Calculated properties

We ran rVV10 on Cl incorporated on the S sublattice (site 4 of 4) in tantalum tungsten sulfide TaW$_{3}$S$_{8}$ (space group Imm2) (substituted fraction x = 1/16) and found that its density of states within about 0.4 eV of the Fermi energy is 0.180 states/eV per atom.

When Nb incorporated on the Ti sublattice in Heusler AlCu$_{2}$Ti (substituted fraction x = 1/8) is calculated with PBEsol, the density of states within about 0.4 eV of the Fermi energy is 0.495 states/eV per atom.

We ran PBEsol on a neutral Y interstitial in CoYBN (space group P4/nmm) (cell size N$_{atoms}$ = 32) and found that its density of states within about 0.4 eV of the Fermi energy is 0.358 states/eV per atom.

We ran BEEF-vdW on the palladium zinc phosphide Pd$_{8}$Zn$_{3}$P$_{2}$ (space group Cmmm) and found that its density of states within about 0.4 eV of the Fermi energy is 0.274 states/eV per atom.

We ran rev-vdW-DF2 on MoWSnSeS$_{5}$ (space group Cm) and found that its density of states within about 0.4 eV of the Fermi energy is 0.267 states/eV per atom and its energy of mixing ΔE$_{mix}$ (reference states: SnWMoS$_{6}$ and SnWMoSe$_{6}$, both in space group Cm) is -5.136 meV/atom.

We ran mBEEF on a neutral La-on-Sn antisite in La5AgSn2 (space group I4/mmm) (32-atom cell) and found that its density of states within about 0.4 eV of the Fermi energy is 1.091 states/eV per atom.

We ran HISS on a neutral vacancy on the Sc sublattice in scandium zirconium sulfide Sc$_{2}$ZrS$_{3}$ (space group P6$_{3}$/mmc) (cell size N$_{atoms}$ = 36) and found that its density of states within about 0.4 eV of the Fermi energy is 0.329 states/eV per atom.

When intermetallic SrHg$_{3}$ (space group P6$_{3}$/mmc) is calculated with PBEsol+D3, the density of states within about 0.4 eV of the Fermi energy is 0.485 states/eV per atom.

We ran SOGGA on a neutral Mn-on-In antisite (site 2 of 2) in MnPt12In3 (space group P4/mmm) (32-atom cell) and found that its density of states within about 0.4 eV of the Fermi energy is 0.728 states/eV per atom, its near-E$_{F}$ spin polarization is 17.87 %, its net magnetic moment of the simulation cell (spin only) is 11.83 μ_B and its largest on-site spin moment is 3.695 μ_B.

We ran r2SCAN on N incorporated on the O sublattice (site 4 of 8) in niobium tungsten vanadium oxide NbWV$_{2}$O$_{8}$ (space group Cm) (substituted fraction x = 1/24) and found that its density of states within about 0.4 eV of the Fermi energy is 0.235 states/eV per atom, its near-E$_{F}$ spin polarization is 79.20 %, its net magnetic moment of the simulation cell (spin only) is 13.93 μ_B and its largest on-site spin moment is 1.730 μ_B.

When intermetallic IrNiRu$_{2}$Cu$_{2}$ (space group C2/m) is calculated with LDA, the density of states within about 0.4 eV of the Fermi energy is 1.032 states/eV per atom.

When Pt incorporated on the Ni sublattice in intermetallic Y$_{12}$Ni$_{6}$Sn (space group Im$\bar{3}$) (substituted fraction x = 1/12) is calculated with PBEsol, the density of states within about 0.4 eV of the Fermi energy is 0.837 states/eV per atom.

We ran PBEsol on a neutral Pd interstitial in intermetallic LaYPd$_{4}$Al$_{2}$ (space group P$\bar{6}$m2) (cell size N$_{atoms}$ = 32) and found that its density of states within about 0.4 eV of the Fermi energy is 0.539 states/eV per atom.

We ran r2SCAN on Ga incorporated on the Si sublattice in Heusler Co$_{2}$MnSi (substituted fraction x = 1/8) and found that its density of states within about 0.4 eV of the Fermi energy is 0.338 states/eV per atom, its near-E$_{F}$ spin polarization is 76.30 %, its net magnetic moment of the simulation cell (spin only) is 39.01 μ_B and its largest on-site spin moment is 3.169 μ_B.

We ran r2SCAN on a neutral vacancy on the Sb sublattice in hafnium rhodium antimonide HfRh$_{6}$Sb (space group P4/mmm) (cell size N$_{atoms}$ = 32) and found that its density of states within about 0.4 eV of the Fermi energy is 0.776 states/eV per atom.

We ran optB86b-vdW on intermetallic TiCu$_{2}$ (space group Fd$\bar{3}$m) and found that its density of states within about 0.4 eV of the Fermi energy is 1.109 states/eV per atom, its near-E$_{F}$ spin polarization is 33.10 % and its largest on-site spin moment is 1.136 μ_B.